Simulation summary

Formula, Space group, System, Functional, Remark, Work function [eV], observed
NbTi, Cmmm, "(100) surface, 8.1 Å film", PBEsol, -, 3.55, -
ordered PtGe0.5Si0.5 (100) surface, #31, 5.4 Å thick film, PBE, -, 4.74, -
HfSnS2Se2, Pm, "sheet, 1 layer", LDA, doubtful, 6.03, -
Cu2Sb-type MnAlGe (100) surface, -, 5.8 Å thick film, optB86b-vdW, -, 4.70, -
MoAlB MAB phase (001) surface, -, 7.7 Å thick film, vdW-DF, -, 4.16, -
Hf2Zr2AuCu (100) surface, #12, 22.5 Å thick film, PBEsol, -, 3.96, -
MnP-type WP (001) surface, #62, 12.5 Å thick film, PBEsol, -, 4.88, -
GaAl2Sb3, Imm2, "(010) surface, 6.5 Å film", PBEsol, -, 4.82, -
full-Heusler VMn2Al (110) surface, -, 4.1 Å thick film, r²SCAN+rVV10, doubtful, 4.59, -
NbAs2, C2/m, "(100) surface, 12.2 Å film", AM05, -, 4.43, -
GeSi3C3Sn (11-20) surface, #156, 5.0 Å thick film, LDA, -, 4.78, -
Pb3SiC2, -, "neutral Pb-on-Si antisite in a sheet, 24-atom cell", PBEsol, doubtful, 4.21, -
Pd2AgSn2 (11-20) surface, #156, 8.9 Å thick film, PBEsol, -, 4.61, -
Mg3Sn, -, "(0001) surface slab, ≈10-Å-thick layer", revPBE, -, 3.55, -
ZrTa2C3 (10-10) surface, #164, 11.0 Å thick film, r²SCAN+SOC, -, 4.49, -
L10 NiPt, P4/mmm, "(110) surface, 9.5 Å film", PBEsol, -, 5.43, -
PbCl2, -, "Te substituting for Cl in a sheet, with 4.17% tellurium", RPBE, doubtful, 6.35, -
TiN (001) surface, -, 12.6 Å thick film, WC, -, 2.93, TiN (Fm-3m): work function = 3.74 eV (approximate value)
β-Co (111) surface, -, 6.0 Å thick film, WC, -, 3.87, "Co (fcc, Fm-3m): work function = 5 eV"
CsMn2P2, I4/mmm, "(101) surface, 3.7 Å film", LDA, -, 3.72, -
TiNbGe2Si2 (100) surface, #5, 4.3 Å thick film, PBE, -, 4.32, -
Ni4InSb (11-20) surface, #187, 4.2 Å thick film, vdW-DF-cx, -, 4.44, -
CoNiCu (110) surface, #107, 7.1 Å thick film, PBEsol, -, 4.57, -
ordered Zr0.5Ti0.5Si (100) surface, #31, 5.6 Å thick film, LDA, -, 3.87, -
Heusler TiCo2Sn (110) surface, #225, 4.2 Å thick film, PBEsol, -, 4.17, -
ordered WGe0.5Si0.5 (11-20) surface, #187, 4.7 Å thick film, PBEsol, -, 4.59, -
WSeTe, -, "As substituting for Te in a sheet, 1 in 12", LDA, doubtful, 5.01, -
AlGa5Se3S3, -, "neutral vacant Ga site (next to 1 Al, 2 S and 1 Se) in a sheet, 36-site supercell", LDA, doubtful, 5.71, -
C40 VSi2, P6222, "(0001) surface, 10.5 Å film", LDA, doubtful, 4.37, VSi2 (P6222): work function = 3.2 eV (298 K)
WGeSi (100) surface, #107, 4.9 Å thick film, PBEsol, -, 4.87, -
TiSi (100) surface, #65, 9.0 Å thick film, r²SCAN+rVV10, -, 3.95, -
Pt3Cd (111) surface, #221, 11.5 Å thick film, LDA, -, 5.40, -